Calculated properties

Sn2SiGeO8 (space group Immm), neutral O vacancy (next to 1 Ge, 1 Si and 1 Sn), 24-atom cell / PBE0@PBE / theoretical widest gap near the Fermi level 3.534 eV / theoretical gap between filled and empty levels 3.534 eV